Computed values

LAK on r2SCAN geometries run on a-GaZnO (Ga:Zn = 2:1), Ga atom (neighbours O at 1.80, 1.86, 1.86 and 1.98 Å; nearest metal Ga at 2.99 Å; 2.76 Å from the defect) at an O vacancy (charge +2; the missing O was bonded to 2 Ga and 1 Zn; nearest metals Zn at 1.9 Å, Ga at 2.5 Å, Ga at 2.8 Å, Ga at 2.8 Å and Ga at 3.2 Å) (remark: such values missed their lab check; a learned potential made the glass) finished: ⁷¹Ga QCC (C_Q) = 22.2 MHz, quadrupole asymmetry parameter η = 0.76